O vacancy near the interface of SiO2 on the (0001) and (000-1) faces of 4H-SiC, 5.6 Å into the amorphous SiO2 from interface 2, the C face, (000-1), of 4H-SiC against SiO2, total charge 0, reaction: Si-Si + a free H atom → Si• + H-Si, or a bridge of H; r2SCAN+rVV10 + transition-state theory with a kT/h prefactor (remark: one path at one site in one model; not checked against measurements); log10 of the zero-point-corrected reverse rate per second (at 125 °C): 0.2; log10 of the zero-point-corrected reverse rate per second (at 400 °C): 5.6